| formula | space group | system | theory | remark | result |
|---|---|---|---|---|---|
| monoclinic HfO<sub>2</sub> | P2<sub>1</sub>/c | W<sub>i</sub>, net spin 1 μB at charge -3 and 0 μB at charge -4 | r²SCAN | one charge is never the lowest (negative U); one charge would lose its carrier to a band; the carrier changes its orbital on the way; such barriers missed their lab check, and real ones can be far lower | classical thermal barrier for electron capture from the 1D configuration-coordinate model, starting charge state -3 0.31 eV; Marcus activation energy for electron capture by the defect in charge state -3 0.25 eV |
| a free-standing (100) film of 7 cation layers cut from rock salt (Fm-3m) MgO | - | 3×3 cell, bare, doped with 1 Sr for Mg per 79 Å² cell, dopants in the second cation layer | r2SCAN+rVV10 | not checked against measurements | solution energy (taking up rock-salt SrO and giving off rock-salt MgO) 2.780 eV per Sr; change in E<sub>vac</sub>(dopant side) − E<sub>vac</sub>(far side) due to doping 0.04 eV |
| cubic perovskite O<sub>3</sub>SrTi | - | Ag<sub>i</sub> | r2SCAN with HSE06 band edges | a further charge may be stable; a lower state may be missing | highest stable charge state 3 e; lowest value of q among the stable charge states 0.00 e |
| otherwise clean Ge(001)-(2×1) surface | - | reaction SnH2* → SnH* + H* (decomposition of an adsorbed fragment; the group's H moves to a surface Ge atom that is bonded to its site) bridging neighbouring atoms of two dimers in one row (Ge and Ge), 2.56 nm² cell | rev-vdW-DF2//r2SCAN+rVV10 | not checked against measurements; a state with two lone dangling bonds may have a lower, spin-polarized form; the surface rearranged as it relaxed | net energy change on reaction, ΔE -0.81 eV |
| rhombohedral BaO<sub>3</sub>Ti | - | Mn<sub>Ba</sub> | r2SCAN with HSE06 band edges | such peaks were too low in GaN; this method missed its lab check on levels | E<sub>em</sub> (radiative e⁻ capture, initial charge +2) 0.94 eV |
| MgZnO<sub>2</sub>:In (space group Pmc2₁) with In substituting 12.5% of Mg, [In_Mg] = 2.6×10²¹ cm⁻³ | - | ordered alloy, periodic array of neutral dopants, at the undoped r2SCAN lattice, no spin-orbit coupling | HSE06 on r2SCAN geometries | this method missed its lab check | calculated host band gap change from the same number of free electrons alone (jellium countercharge, no dopant atoms) -0.304 eV; increase in the absorption threshold energy on adding the same number of electrons to the undoped host in jellium 1.417 eV; optical effective mass of the undoped host with the same number of electrons added in a jellium background 0.547 m0; Drude plasma frequency of the pristine host with the same electron concentration and a uniform compensating background 2.58 eV |
| 4H-CSi | - | pair made of a substitutional Ga impurity at the Si site and a substitutional vanadium impurity at the Si site, in its lowest form at each charge | HSE | the pair may not be bound; not checked against measurements | relaxation volume (charge state -2, electron reservoir at the VBM) 11.1 Å³; relaxation volume at charge -2, Fermi level at the bottom of the conduction band 10.3 Å³; ∂E^f/∂ε<sub>biax</sub>, (001) plane, tensile ε > 0, q = -2, E<sub>F</sub> = VBM -268 meV/%; slope of defect formation energy vs. tensile strain, uniaxial stress along [100], charge -2, Fermi level at the valence band edge -106 meV/% |
| amorphous In-Ga mixed oxide with a molar In-to-Ga ratio of 1:5 | - | O atom (bonded to 2 In and 2 Ga; 3.84 Å from the defect) at interstitial H (charge -1; as a hydroxyl; nearest metals Ga at 2.2 Å, Ga at 2.3 Å, Ga at 2.3 Å, Ga at 2.6 Å and Ga at 2.7 Å) | r²SCAN | not checked against measurements; a learned potential made the glass; metals trap two of the electrons, and in HSE06 such forms are almost never as stable as charge +1; includes a lasting rearrangement of the glass; without the cell's charged background, about 0.2 eV higher per unit of positive charge; with the core hole its sign may differ | initial-state chemical shift of the O 1s binding energy from its mean in the defect-free film -0.03 eV; ΔE<sub>B</sub>(O 1s, initial state) with respect to the same site in the defect-free cell -0.23 eV |
| C₃≡Si• defect near the nitrided SiO<sub>2</sub>/4H-SiC interface on the (0001) and (000-1) faces | - | 0.7 Å into the 4H-SiC from interface 1, the Si face, (0001), of 4H-SiC against nitrided SiO2, total charge 0, reaction: Si-F + H2O → Si-OH + HF | HSE | one path at one site in one model; an end point may not be fully relaxed; not checked against measurements | reverse activation energy 1.55 eV |
| GaP | - | Ti<sub>Ga</sub>, charge +1 | r²SCAN | - | average Bader charge of 4 P atoms 2.4 Å from the defect center -0.96 e; average Bader charge of 12 Ga atoms 3.9 Å from the defect center 0.80 e |
| Hf<sub>0.5</sub>Zr<sub>0.5</sub>O<sub>2</sub> + 6.25 at.% Mg (cation basis), orthorhombic Pbca, antipolar, with 3.12% of O sites empty to balance the dopant charge | - | clamped to the polar phase's (001) plane at 0% biaxial strain, in its own lowest orientation, one quasi-random Hf15Zr15Mg2O62 cell | DFT-LDA | not checked against measurements | energy referenced to the polar Pca21 film -12.5 meV per formula unit |
| monoclinic O<sub>2</sub>Zr | - | C<sub>O</sub>-Cl<sub>O</sub> complex, charge -2, spin 1/2, on the O site with 4 Zr at a mean 2.21 Å and the O site with 3 Zr at a mean 2.09 Å, about C1 symmetry, nucleus: Zr with 7 O at 2.06 to 2.28 Å, 3.11 Å from the atom with the most spin | DD-PBE0 on HSE06 geometries | - | Voronoi spin population of the atom 0.182 electrons |